According to a mean-field microkinetic model on rev-vdW-DF2 (worse than guessing on published processes), thermal atomic layer deposition of ruthenium on the Ru(10-15) surface with Ru(dmbd)(CO)3 followed by O3 and then H2 (doses: 10 Pa for 2 s then 100 Pa for 10 s then 100 Pa for 10 s, with 5 s purges, dmbd: 2,3-dimethylbutadiene) (remark: this model missed its lab check; every site acts as a step edge in the model; the precursor already loosens a ligand as it lands; the model has no sink for the precursor's carbon, so any that stays limits growth; no sign that the precursor is stable; the precursor may go on decomposing, so the real window may end far lower; the film may be impure; the window has gaps) has a highest temperature of the ALD window (scanned from 50 to 400 °C) of 400 °C.

According to a mean-field microkinetic model on r2SCAN+rVV10//rev-vdW-DF2 (worse than guessing on published processes), thermal ALD of Rh on Rh(211) from Rh(MeCp)(chd), then O3 (doses: 10 Pa for 2 s then 100 Pa for 10 s, with 5 s purges, chd: 1,3-cyclohexadiene) (remark: this model missed its lab check; every site acts as a step edge in the model; the precursor already loosens a ligand as it lands; the model has no sink for the precursor's carbon, so any that stays limits growth; no sign that the precursor is stable; crowding rests on a rough rule; saturation is unsure, as dense layers rebuild the surface; the slab's lower magnetic state isn't used) has a highest temperature of the ALD window (scanned from 50 to 400 °C) of 400 °C.